Measurements on PbO2 (tetragonal, P42/mnm) find a formation enthalpy of -277 kJ/mol. PBEsol+D3(BJ) predicts that pyrite-type PbO2 [Pa-3] (remark: doubtful: it includes the strain energy of another functional's geometry) has a ΔH_f of -0.88 eV/atom.